Computed values

## α-cristobalite SiO2(101) with 4.9 single silanols per nm², band of the rock of CH3 bonded to Al (mixed with the motion of the slab's own bonds; antisymmetric Al-O stretch of O bonded to two Al and C; the lower in wavenumber of 2 such; 6 modes per cell) at the reacting site after the step O-SiMe3* + [AlMe2(OiPr)]2 → O-Al2Me3(OiPr)2* + SiMe4 (earlier: SiMe3(NMe2) binds at O-H and loses NMe2 as HNMe2), 1.6 nm² cell
r²SCAN+rVV10 results
remark: the product may have lower forms; less sure, as it couples to atoms that were held
contribution of the assigned motion to the band: 42 %